Hf4Co7Ge6 (Im-3m, No. 229), substitutional iridium impurity at the cobalt site (6-fold site), 1 in 14 / PBEsol / D(E) averaged from about 0.4 eV below to about 0.4 eV above E_F: 0.495 states/eV per atom
Y3Sc2In2N7 (R3m), Ca substituting for Y (site 1 of 3), 1 in 9 / MACE-MPA-0 (machine-learned potential) / substitutional energy: 1.20 eV
GaAlGe(110) surface (F-43m, No. 216), 11.0 Å film / mBEEF / work function: 4.56 eV
Ba3W2O9 (R-3c, No. 167) / HSE06 / calculated bandgap: 5.07 eV
Cs2SiH6 (Fm-3m, No. 225), neutral interstitial hydrogen, 36-atom cell, from the pure elements / r2SCAN / formation enthalpy: 1.23 eV
GeO (Pca21) / rVV10 / directionally averaged hole effective mass (harmonic mean): 1.096 mₑ
Ba2CuO3 (Immm, No. 71), substitutional ruthenium impurity at the copper site, 1 in 5 / HSE06 / D(E) averaged from about 0.4 eV below to about 0.4 eV above E_F: 0.020 states/eV per atom / electron spin polarization in an energy window around E_F: -1.81 % / net μ_spin per cell: 4 μ_B / maximum site-projected spin moment: 1.858 μ_B
Ta4WTe10 (Cm, No. 8), substitutional bismuth impurity at the tellurium site (site 5 of 10), 1 in 30 / HSE06 / D(E) averaged from about 0.4 eV below to about 0.4 eV above E_F: 0.471 states/eV per atom
La3Ga2Ge4, film with its surfaces parallel to the (001) planes, about 8 Å thick (on the ordered crystal's own axes), with In for the outermost Ga / PBEsol / work function: 4.20 eV
rock-salt InP (Fm-3m), Y substituting for In, 1 in 16 / PET-OMAD-S (machine-learned potential) / substitutional energy: -2.58 eV
SiP2, substitutional sulfur impurity at the phosphorus site (site 2 of 4) in a sheet, 1 in 32 / HSE06 (remark: doubtful) / work function: 4.32 eV
BaCaPd10 (Pmmm, No. 47) / v2-sregTM / D(E) averaged from about 0.4 eV below to about 0.4 eV above E_F: 0.858 states/eV per atom
Ge4S2SeTe(010) surface (P21/m, No. 11), 5.9 Å film / r2SCAN / electron affinity χ: 4.18 eV
Ru2RhCo3Al6 (Pm, No. 6), neutral cobalt monovacancy (site 1 of 3), 36-atom cell, from the pure elements / PET-OMat-S (machine-learned potential) / formation enthalpy: 1.49 eV
NiAs-type BaO, substitutional arsenic impurity at the oxygen site, 1 in 24 / PBEsol / net μ_spin per cell: 1 μ_B
tetragonal SrHfO3 (I4/mcm, No. 140), substitutional tungsten impurity at the hafnium site, 1 in 6 / v2-sregTM / calculated largest gap near E_F: 2.527 eV / calculated E_gap (HOMO-LUMO): 0.000 eV [experiment: undoped SrHfO3 (cubic perovskite, Pm-3m): band gap = 6.1 eV]